| Crystal | Symmetry | Method | Lowest optical phonon frequency at Γ (imaginary shown as negative) [cm⁻¹] |
|---|---|---|---|
| Ga5P3As2 | C2 | DFT-PBEsol | 96.71 |